According to DFT-HSE06, a sheet of In2Si2Te5S (remark: doubtful: the cell and its end members may not have kept one structure) has an energy of mixing from InSiTe3 and InSiS3 as such sheets of 12.84 meV/atom.